According to RPBE//rev-vdW-DF2, MoHCp(CO)3 adsorbed on Mo(110) (remark: the same calculation in rev-vdW-DF2 missed its lab check on binding energies; some starts fell apart, so it may be short-lived) has a harmonic free energy of adsorption at 10 Pa (200 °C) of -1.33 eV, a harmonic free energy of adsorption at 10 Pa (300 °C) of -0.99 eV and a harmonic free energy of adsorption at 10 Pa (400 °C) of -0.65 eV.
According to RPBE//rev-vdW-DF2, MoF$_3$ adspecies on the Si termination of tetragonal MoSi$_2$(112) (remark: the same calculation in rev-vdW-DF2 missed its lab check on binding energies) has a harmonic free energy of adsorption at 10 Pa (200 °C) of -0.92 eV, a harmonic free energy of adsorption at 10 Pa (300 °C) of -0.63 eV and a harmonic free energy of adsorption at 10 Pa (400 °C) of -0.35 eV.